Calculated properties

Ru₄CuAl₅ (space group P4/mmm) was studied in DFT-PBEsol, where its E_f equals -0.59 eV atom⁻¹.
Within DFT-PBEsol, K₂V₂H₃FCl₄ (space group Fmmm) is found to have an E_f of -1.14 eV atom⁻¹.
Within PET-MAD-S 1.6 (machine-learned potential), ordered LaSi₀.₈₇₅Ge₀.₁₂₅ (space group Cm) is found to have an E_f of -0.82 eV atom⁻¹.
Within DFT (r2SCAN), InSnBi (space group F-43m) is found to have an E_f of 0.15 eV atom⁻¹.
Within DFT (r2SCAN), VFeGa (space group I4mm) is found to have an E_f of -0.05 eV atom⁻¹.
Ni₅Ga₂Si (space group I4/mmm) was studied in DFT-PBEsol, where its E_f equals -0.42 eV atom⁻¹.
Within hybrid DFT (HSE06), CoNi₂Sn₄ (space group R-3m) is found to have an E_f of -0.05 eV atom⁻¹.
Within PET-OMat-S (machine-learned potential), Pd₃Te₂ (space group R32) is found to have an E_f of -0.40 eV atom⁻¹.
Within r2SCAN+rVV10, LaCoIr (space group Imma) is found to have an E_f of -0.34 eV atom⁻¹.
ordered Ba₀.₅Sr₀.₅Se₀.₅Te₀.₅ (space group R3m) was studied in DFT-PBEsol, where its E_f equals -1.89 eV atom⁻¹.
Within hybrid DFT (HSE06), TaAuAl (space group P4/nmm) (remark: doubtful: it includes the strain energy of another functional's geometry) is found to have an E_f of -0.28 eV atom⁻¹.
Within PBEsol+D3, BaGaAlSeS₃ (space group Aem2) (remark: doubtful: it includes the strain energy of another functional's geometry) is found to have an E_f of -1.36 eV atom⁻¹.
Within hybrid DFT (HSE06), Ga6NSb3As2 (space group Pm) (remark: doubtful: it includes the strain energy of another functional's geometry) is found to have an E_f of -0.12 eV atom⁻¹.
Within hybrid DFT (HSE06), CaLaPd4Ge2 (space group P-6m2) (remark: doubtful: it includes the strain energy of another functional's geometry) is found to have an E_f of -0.88 eV atom⁻¹.
Within AM05, Ag₈Al (space group I4/mmm) (remark: doubtful: it includes the strain energy of another functional's geometry) is found to have an E_f of -0.04 eV atom⁻¹.
Within optPBE-vdW, InGa₂B₂Sb₅ (space group R3m) (remark: doubtful: it includes the strain energy of another functional's geometry) is found to have an E_f of 0.28 eV atom⁻¹.
Within MACE-MPA-0 (machine-learned potential), a sheet of Hf3TiSe8 (space group R-3m) (1 layer) (remark: doubtful: it includes the strain energy of another functional's geometry) is found to have an E_f of -1.28 eV atom⁻¹.
Within DFT-PBEsol, ZrNiAuAl (space group P-3m1) is found to have an E_f of -0.64 eV atom⁻¹.
V₄WIr₅ (space group P4/mmm) was studied in DFT-PBEsol, where its E_f equals -0.46 eV atom⁻¹.
Hf2Ti5N7 (space group R-3m) was studied in hybrid DFT (HSE06), where its E_f equals -1.78 eV atom⁻¹.
Zr₄CoNi (space group I422) was studied in SevenNet-0 (machine-learned potential), where its E_f equals -0.28 eV atom⁻¹.
Within hybrid DFT (HSE06), Ba2SrCaS4 (space group Cmmm) is found to have an E_f of -2.23 eV atom⁻¹.
Ca₂Pd₆Si (space group R-3m) was studied in mBEEF (remark: doubtful: it includes the strain energy of another functional's geometry), where its E_f equals -0.82 eV atom⁻¹.
Within DFT (LDA), a sheet of In2Te3 (space group P1) (1 layer) (remark: doubtful: it includes the strain energy of another functional's geometry) is found to have an E_f of -0.13 eV atom⁻¹.